| Formula | Case | Theory | Remark | Result |
|---|---|---|---|---|
| incoming C atom adsorbed on Ru(0001) with 5.9 I per nm² already on the surface | lateral cell area: 1.02 nm² | optB88-vdW//rev-vdW-DF2 | the same calculation in rev-vdW-DF2 missed its lab check on clean surfaces | formation energy (against CH4(g) and H2(g)) 1.81 eV; change in adsorption energy from the clean surface (positive if weaker) 0.66 eV |
| chain-C6 adsorbed on Al-terminated RuAl(100) | chain-C6: a chain of bare carbon atoms | rev-vdW-DF2 | this method missed its lab check | formation energy (against CH4(g) and H2(g)) 11.48 eV |